Rb<sub>3</sub>BiV<sub>2</sub>O<sub>8</sub> (No. 164) / r²SCAN / mean net atomic charge of Rb from Bader analysis: 0.87 e / mean net atomic charge of Bi from Bader analysis: 2.08 e / mean net atomic charge of V from Bader analysis: 2.22 e / mean net atomic charge of O from Bader analysis: -1.14 e
Sc<sub>6</sub>MgZr<sub>3</sub> (No. 11) / r²SCAN / mean net atomic charge of Sc from Bader analysis: 0.86 e / mean net atomic charge of Mg from Bader analysis: -0.32 e / mean net atomic charge of Zr from Bader analysis: -1.61 e
Sr<sub>3</sub>Zn<sub>9</sub>In<sub>2</sub> (No. 71) / r²SCAN / mean net atomic charge of Sr from Bader analysis: 1.32 e / mean net atomic charge of Zn from Bader analysis: -0.39 e / mean net atomic charge of In from Bader analysis: -0.21 e
ordered Ta<sub>0.5</sub>Nb<sub>0.5</sub>IrGe (No. 6) / r²SCAN / mean net atomic charge of Ta from Bader analysis: 1.61 e / mean net atomic charge of Nb from Bader analysis: 1.49 e / mean net atomic charge of Ir from Bader analysis: -1.59 e / mean net atomic charge of Ge from Bader analysis: 0.04 e